First-principles data

Al(CH3)2Cl/Mo(110) (clean surface) (intact molecule, surface coverage 0.89 nm^-2) was studied in rev-vdW-DF2 (remark: at best metastable, as a reacted form is lower in r2SCAN+rVV10), where its d_min(Al_ads-Mo_surf) equals 2.72 Å.